anhydrite (CaSO4) in Cmcm, #63 | r2SCAN | calculated minimum direct band gap 7.424 eV
ordered NiGe0.25Si0.75 in R3, #146, +2.4% uniaxial deformation along [1-100] | LDA | V/N 11.4 Å3/atom
ordered Sn0.2Si0.8 in R-3m, #166, +2.4% (10-10) biaxial strain | PBE | V/N 24.0 Å3/atom
NiCo5Ta2Ti2 in P4mm, #99, uniaxial ε_[001] = +2%, ε_⊥ = 0 | PBEsol | electronic DOS in a window of about ±0.2 eV centered on the Fermi energy 1.139 states/eV per atom | spin polarization near the Fermi level -2.39 % | largest atomic spin magnetic moment 1.070 μ_B | uniaxial stress σ (positive in tension) 5.464 GPa